DFT results

formula & space group & case & method & nearest-neighbour distance of La in the bulk, charge state +1 [Å] & q_Löwdin(La), bulk, defect charge +1 [e] \\
\hline
Si & Fd-3m & interstitial La at the 90° Shockley partial, Burgers vector 1/6⟨112⟩, line along ⟨110⟩, glide plane (111), core structure: glide set, with the single-period reconstruction, one defect per 15.4 Å of line & DFT-r2SCAN & 2.91 & 0.60 \\